DFT results

| formula | symmetry | functional | calculated smallest direct gap [eV] |
|---|---|---|---|
| LuBiAl2O6 | Fm-3m | HSE06@PBE | 4.077 |